Simulation summary

* initially bare Cu(111), then modified (added N: 18.2 per nm²), recoil ejection of N from the surface, kick along the outward normal to the N atom, which has 4 N-Cu bonds to the surface and is outermost, 0.66 nm² cell at 0 K, one trajectory after a recoil of 6.513 eV: r²SCAN molecular dynamics kinetic energy of the N along the normal (at 76.19 fs) 0.68 eV
* monolayer of MoS2, then modified (S replaced by Cl: 1.4 per nm²), recoil ejection of Cl from the surface, kick along the outward normal to the Cl atom, which has 3 Cl-Mo bonds to the surface and is outermost, 1.40 nm² cell at 0 K: PBEsol on r²SCAN geometries (remark: not checked against measurements) frozen-atom removal energy (to take neutral Cl far away with every atom frozen) 3.47 eV
* amorphous In-Ga-Zn oxide (In:Ga:Zn = 2:1:3), In atom (neighbours O at 2.11, 2.13, 2.18, 2.22, 2.27 and 2.36 Å; nearest metal In at 3.07 Å; 4.39 Å from the defect) at an O vacancy with one H 2.1 Å away (charge 0; as H on metal; the missing O was bonded to 2 In, 1 Ga and 1 Zn; the metals nearest to the vacant site are In at 1.7 Å, In at 1.8 Å, Ga at 2.5 Å, Zn at 2.6 Å and Zn at 3.2 Å): HSE06 on r²SCAN geometries (remark: a learned potential made the glass; this form is never the stable one in HSE06) net s spin on the atom (in its PAW sphere) -0.001 electrons, net p spin on the atom (in its PAW sphere) -0.001 electrons, net d spin on the atom (in its PAW sphere) 0.000 electrons
* reaction [Pb(H3SiO4)(H2O)3]⁺ + H3SiO4⁻ ⇌ [Pb(H3SiO4)2(H2O)2] + H2O in water, ligand, in any protonation state: silicate: ωB97M-V/SMD//B3LYP-D4 with 12 explicit outer waters plus a DLPNO-CCSD(T) correction found without them (remark: the same calculation in ωB97M-V/SMD missed its lab check; the method's mean absolute error on like measurements is 2.3 log units) log10 of the binding constant at 25 °C 5.4
* NH2/NH-terminated β-Si3N4(0001) (6.0 and 6.0 nm⁻², respectively), reaction N-H* + SiBr4 → N-SiBr3* + HBr (first ligand exchange), 1.50 nm² cell: r²SCAN+rVV10 (remark: this method missed its lab check on barriers; includes a rearrangement after desorption) overall barrier (largest rise from any state to a later one, desorption included) 0.34 eV
* BN in F-43m, C on N's site next to a vacancy of B, charge 0, C3v symmetry: DFT-r2SCAN mean distance from C to 3 B neighbours (for the defect's C) 1.550 Å, net spin moment 2 μB
* W(110), with half a layer of O in threefold hollows (2×1), after adsorbing 7.1 Cl per nm², reaction 1/2 Cl2(g) → Cl(surface), 1.13 nm² cell: RPBE//r²SCAN+rVV10 (remark: r2SCAN+rVV10 missed its lab check; a rebuilt layer, which a real surface needn't reach) mean reaction energy (from zero up to this coverage) -1.29 eV, mean reaction energy (from 3.5 per nm² up to this coverage) -0.78 eV
* reaction SiH2Cl2* → SiH2Cl* + Cl* on Si-terminated MnP-type RhSi(011) (axes b < a < c) precovered with 4.4 CH2CHCH2 per nm², 1.58 nm² cell: rev-vdW-DF2 (remark: this method missed its lab check on clean surfaces' barriers; the barrier may be too high, as the path starts above the reactants' lowest state; the layer rearranges into a higher form than its reference, and a lower one may exist) activation barrier from the adsorbed reactant 2.44 eV, energy of the transition state relative to the gas-phase reactant 2.08 eV
* α-cristobalite SiO2(101) slab bearing 4.9 single silanols (≡Si-OH) per square nanometer of surface, band of the rock of CH3 bonded to Si (the highest in wavenumber of 3 such; 3 modes per cell) at the reacting site before the step O-SiMe3* + Si2Cl6 → O-Si(SiCl3)Cl2* + SiMe3Cl (earlier: SiMe3(NMe2) binds at O-H and loses NMe2 as HNMe2; SiCl3 = trichlorosilyl), 1.6 nm² cell: DFT-PBEsol (remark: not checked against measurements) infrared intensity (per cell, field normal to the surface) 37 km/mol
* sublimation 1/2 Zn2(C7H21N2SSi2)2(Me)2(s) → ZnC8H24N2SSi2(g) (C7H21N2SSi2 has SMILES C[S+]([N-][Si](C)(C)C)[N-][Si](C)(C)C), molecular crystal, space group P21/c, 4 formula units per primitive cell: rev-vdW-DF2 (remark: this method missed its lab check on differences between like compounds; this functional's sublimation energies depend on the pseudopotentials) static sublimation energy (no vibrations) 115.5 kJ/mol, sublimation enthalpy at 298 K (estimated as the static energy minus 2RT) 110.5 kJ/mol
* α-quartz GeO2 in P3121, B on Ge's site, charge -1, C2 symmetry, local vibrational mode: the 3rd highest of 4, in a phonon gap: PBEsol at r²SCAN's lattice (remark: its lab check passed, but had no case like this) harmonic wavenumber 754 cm-1
* hexagonal La2O3 in P-3m1, #164, defect pair of a Ge dopant on a La site and a N dopant on an O site, charge +3, spin 1/2, on the O site with 4 La at a mean 2.39 Å, about C1 symmetry: DFT-HSE06 net spin on all the Ge atoms 0.00 electrons, net spin on all the La atoms 0.01 electrons, net spin on all the N atoms 0.64 electrons, net spin on all the O atoms 0.35 electrons
* lone Mo adatom at a square-microfaceted A step on Au(111): transition-state theory on PBEsol with r²SCAN+rVV10's prefactor (remark: the same calculation in r2SCAN+rVV10 missed its lab check on barriers; the adatom is metastable, as it's lower once it enters or rearranges the surface) rate per path of hopping on the terrace (25 °C) 2.3e+10 s⁻¹, rate per path of hopping on the terrace (100 °C) 5.3e+10 s⁻¹
* CH2 adsorbed on (110)-oriented molybdenum after prior adsorption of 2.3 C₅H₅ groups per nm², 1.75 nm² cell: rev-vdW-DF2 (remark: this method missed its lab check on clean surfaces) formation energy (against CH4(g) and H2(g)) 0.24 eV
* Si_C near the SiO2/4H-SiC polar-face interfaces (model 3), 3.8 Å into the 4H-SiC from interface 1, the Si face, (0001), of 4H-SiC against SiO2, at a site bonded to 4 Si: HISS (remark: one site in one model; the same calculation in HSE06 missed its lab check) effective correlation energy U (charge +1) 0.66 eV
* wurtzite ZnO with Ti on 4.17% of the cation sites and compensating vacancies on 4.17% of the cation sites, stress-free, one quasi-random Zn44Ti2O48 cell, uniform polarization reversal through the layered hexagonal structure: r²SCAN+rVV10 volume per cation site (at the transition state) 22.38 Å³, c/a ratio (at the transition state) 1.302, theoretical band gap (at the transition state) 1.58 eV